Computed values

We ran HSE06 on r²SCAN geometries on a Zn atom (with a share of the trapped electrons; neighbours O at 2.01, 2.05 and 2.14 Å; nearest metal Ga at 2.42 Å; 3.24 Å from the defect) at interstitial H (charge -1; as a hydroxyl; nearest metals Zn at 2.4 Å, Zn at 2.6 Å, In at 2.8 Å, Zn at 3.2 Å and In at 3.3 Å) in InGaZnO4 in a low-density amorphous state at 5.53 g/cm³ (remark: such values missed their lab check; a learned potential made the glass; metals trap two of the electrons, and in HSE06 such forms are almost never as stable as charge +1; the sign means little, as η is near 1) and found that its ⁶⁷Zn C_Q is -28.8 MHz and its EFG asymmetry parameter η is 0.85.
When a C atom (in C6H16HfN2; bonded to 2 H, N and C; one of 2 alike) of the adsorbed product of the step O-H* + O-Hf(NEtMe)3* → (O)2Hf(NEtMe)2* + HNEtMe (earlier: Hf(NEtMe)4 binds at O-H and loses NEtMe as HNEtMe) on low-cristobalite SiO2 (101) facet terminated by single silanols at 4.9/nm² (adsorption density 0.61 nm⁻²) is calculated with r²SCAN ΔSCF on r²SCAN+rVV10 geometries (remark: its lab check passed, but had no case like this; the product may have lower forms), the C 1s binding energy (referenced to the vacuum level of the adsorbate-free surface, calibrated to one measured line) is 291.16 eV.
When the band of the antisymmetric C-H stretch of CH3 bonded to N (the lower in wavenumber of 2 such; one mode per cell) at the reacting site after the step O-H* + SiMe2(NMe2)2 → O-SiMe2(NMe2)* + HNMe2 on hydroxylated (-111) face of monoclinic-phase HfO2 with singly coordinated OH at 2.3 nm⁻² and bridging OH at 2.3 nm⁻² (supercell cross-section 1.3 nm²) is calculated with PBEsol (remark: the product may have lower forms), the d_avg of the bonds involved in the stretching mode is 1.107 Å.
We ran RPBE//rev-vdW-DF2 on the surface reaction CCHCHCHC(C)CHC* + O* ⟶ CCHC(C)CHCCHC* + OH* on the Ru(10-11) slab (remark: not checked against measurements) and found that its reaction energy at infinite separation of the adsorbed species is 0.22 eV.